| Crystal | Case | Theory | Remark | E_em for electron capture at q = -2 (vertical, if radiative) [eV] | Vertical absorption energy for exciting an electron from the defect at charge -3 to the conduction band [eV] |
|---|---|---|---|---|---|
| baddeleyite-type hafnium oxide | Au substitutional on Hf, net spin 1 μB at charge -2 and 0 μB at charge -3 | DD-r²SCAN | it has rearranged away from the named sites; such values missed their lab check | 0.83 | 4.74 |